When the band of the twist of CH2 bonded to two C (one mode per cell) at the reacting site after the step O-H* + Si(nPr)Cl3 → O-Si(nPr)Cl2* + HCl on amorphous SiO2 with a surface OH density of 4.1 nm⁻² (1.5 nm² cell) is calculated with r²SCAN+rVV10 (remark: not checked against measurements; one small patch, and a learned potential made the glass; the product may have lower forms), the surface-normal component of the infrared intensity per cell is 0.1 km/mol.

When the band of the Ge-Cl stretch of Cl bonded to Ge (one mode per cell) at the reacting site before the step H* + Cl* → HCl(g) (at the two atoms of one dimer (Si-H and Ge-Cl)) on Si(001)-2×1 without spectator adsorbates (2.4 nm² cell) is calculated with DFT (PBEsol) (remark: not checked against measurements), the surface-normal component of the infrared intensity per cell is 16 km/mol.

We ran rev-vdW-DF2 on the band of the N-H stretch of weakly hydrogen-bonded NH bonded to two Si (mixed with the antisymmetric N-H stretch of NH2 bonded to Hf and Si; one mode per cell) at the reacting site after the step N-H* + Hf(NMe2)4 → N-Hf(NMe2)3* + HNMe2 on β-Si3N4(0001) with 6.0 NH2 and 6.0 NH per nm² (1.5 nm² cell) (remark: not checked against measurements; the product may have lower forms) and found that its surface-normal component of the infrared intensity per cell is 2.3 km/mol.

When the band of the rock of CH3 bonded to Si (mixed with the antisymmetric Si-C stretch of CH3 bonded to Si; the 3rd highest in wavenumber of 3 such; 2 modes per cell) at the reacting site after the step SiMe3(NMe2) → SiMe3* + NMe2* on clean alpha-Al2O3 (0001) (1.4 nm² cell) is calculated with rev-vdW-DF2 (remark: not checked against measurements; the product may have lower forms), the surface-normal component of the infrared intensity per cell is 20 km/mol.

We ran r²SCAN+rVV10 on the band of the O-H stretch of hydrogen-bonded OH2 bonded to Al (the 6th highest in wavenumber of 6 such; one mode per cell) on AlN(0001) with three OH and one H2O per four surface Al atoms (one adsorbate on each) (1.0 nm² cell) (remark: not checked against measurements; the slab has an unscreened polarization field; noisy force constants) and found that its surface-normal component of the infrared intensity per cell is 2.2 km/mol.

We ran r²SCAN+rVV10 on the band of the rock of CH3 bonded to Si (mixed with the antisymmetric Si-C stretch of CH3 bonded to Si; the 3rd highest in wavenumber of 3 such; 3 modes per cell) at the reacting site after the step Si-H* + SiMe3(NMe2) → Si-SiMe3* + HNMe2 on Si0.5Ge0.5(100)-(2×1):H (one H bonded to each dimer atom) (1.2 nm² cell) (remark: not checked against measurements; this method's intensities are noisy on Si and Ge, and weak ones by twofold or more; one random arrangement of the alloy; the product may have lower forms) and found that its surface-normal component of the infrared intensity per cell is 0.9 km/mol.

We ran DFT (PBEsol) on the band of the bend of CH bonded to two C (mixed with the C-C stretch of CH bonded to two C; bend of CH bonded to two C and Cu; the 4th highest in wavenumber of 8 such; one mode per cell) at the reacting site after the step aniline → NHPh* + H* (aniline dissociates at a bond to H) on bare (111)-oriented Cu (0.9 nm² cell) (remark: not checked against measurements; the product may have lower forms) and found that its surface-normal component of the infrared intensity per cell is 0.1 km/mol.